## zinc-blende AsGa (F-43m, No. 216), (B_Ga–H_i) defect complex, charge 0, spin 1/2, about C3v symmetry, nucleus: As with 4 Ga at 2.44 to 2.46 Å, 3.74 Å from the atom with the most spin, mean of 3 alike
r2SCAN on HSE06 geometries results
remark: the isotropic part lacks core polarization; in a test radical the isotropic part was over 25% off the all-electron value
isotropic hyperfine coupling to arsenic-75: 53.4 MHz
⁷⁵As dipolar hyperfine coupling A_dip (A∥ = A_iso + 2A_dip): 9.32 MHz